## FePdAs6 in C2/m
r²SCAN results
Fe 3d projected DOS at the Fermi level (states/eV per Fe atom): 0.022
Pd 4d projected DOS at the Fermi level (states/eV per Pd atom): 0.021
As 4s projected DOS at the Fermi level (states/eV per As atom): 0.003
As 4p projected DOS at the Fermi level (states/eV per As atom): 0.008

## Mg₃Rh₂P₂ in Pbcm, #57
r²SCAN results
Bader volume averaged over Mg sites: 6.1 Å^3
Bader volume averaged over Rh sites: 24.4 Å^3
Bader volume averaged over P sites: 23.4 Å^3

## LaPt4Si12 in Im-3
r²SCAN results
volume: 17.3 Å³ per atom

## Pd₃In₂ in P6₃/mmc, #194
r²SCAN results
worst-axis ρ0λ: 29.7 ×10⁻¹⁶ Ω m²

## Rh2PtGe in Cmcm
r²SCAN results
volume: 14.4 Å³ per atom

## Ir₂In₂Ga in Immm, #71
r²SCAN results
reflectance at a wavelength of 450 nm: 35 %
reflectance at a wavelength of 550 nm: 39 %
reflectance at a wavelength of 633 nm: 48 %
reflectance at a wavelength of 650 nm: 50 %

## AgSnGeO₅ in C2/c, #15
r²SCAN results
mn* at 3° to the bc-plane normal: 7.3 mₑ
electron effective mass along b: 8.4 mₑ
effective electron mass at 3° to the c direction: 29 mₑ

## NiRhCuGe in F4̄3m, #216
r²SCAN results
ε″ (interband, 3 eV): 11
ε″ (interband, 5 eV): 7.9

## CrNiRh₂ in I4/mmm, #139
r²SCAN results
net magnetic moment μ: 0.00 μ_B/atom

## NaAcRuH6 in P3m1
r²SCAN results
volume: 11.2 Å³ per atom

## Sr₃AgBi₃ in C2/m, #12
r2SCAN+rVV10 results
ΔHf: -0.82 eV atom⁻¹

## RbBiMo₂O₈ (rubidium bismuth molybdate) in P2₁/c, #14
r²SCAN results
c-axis hole effective mass: 1.2 mₑ
mh* along b: 6.3 mₑ
mh* normal to the bc plane: 30 mₑ

## BaAg₃In₃ in Pmmn, #59
r²SCAN results
number of electrons in occupied 5p states per Ba atom: 6.0
mean energy of the filled barium 5p states measured from the Fermi level: -13.83 eV
number of electrons in occupied 4d states per Ag atom: 9.8
mean energy of the filled silver 4d states measured from the Fermi level: -5.06 eV
number of electrons in occupied 5s states per In atom: 1.4
mean energy of the filled indium 5s states measured from the Fermi level: -5.32 eV

## CrRuAs₂ in Pmn2₁, #31
r²SCAN results
worst-axis ρ0λ: 34.8 ×10⁻¹⁶ Ω m²
degree of spin polarization of the current: 4 %

## CdThMo3O12 in P63/m
r²SCAN results
energy separation ΔE to the next valence band: 0.00 eV

## Sc₄NCl₆ in Pbam, #55
r²SCAN results
ε″ (interband, 3 eV): 2.6
ε″ (interband, 5 eV): 1.3